{"formula": "Pt3In2Sn", "sg": "Cmcm", "xc": "r2SCAN", "width of hyperbolic range [eV]": 0.00, "mean interband ε2 from 800 to 2500 nm": 16}
{"formula": "Sr3Cu4Ge4", "sg": "Immm", "xc": "r2SCAN", "width of hyperbolic range [eV]": 0.09, "mean interband ε2 from 800 to 2500 nm": 24}
{"formula": "GaCu8Mg3", "sg": "R3m", "xc": "r2SCAN", "width of hyperbolic range [eV]": 0.00, "mean interband ε2 from 800 to 2500 nm": 34}
{"formula": "ZrHfSc2", "sg": "R3m", "xc": "r2SCAN", "width of hyperbolic range [eV]": 0.00, "mean interband ε2 from 800 to 2500 nm": 41}
{"formula": "Zr6C3O2", "sg": "C2/m", "xc": "r2SCAN", "width of hyperbolic range [eV]": 0.00, "mean interband ε2 from 800 to 2500 nm": 41}
{"formula": "In2Au2AgMg5", "sg": "P4/mbm", "xc": "r2SCAN", "width of hyperbolic range [eV]": 0.00, "mean interband ε2 from 800 to 2500 nm": 70}
{"formula": "Zn6Ag5Pt", "sg": "Immm", "xc": "r2SCAN", "width of hyperbolic range [eV]": 0.00, "mean interband ε2 from 800 to 2500 nm": 29}
{"formula": "Hf4GaC2Bi", "sg": "P-6m2", "xc": "r2SCAN", "width of hyperbolic range [eV]": 0.00, "mean interband ε2 from 800 to 2500 nm": 36}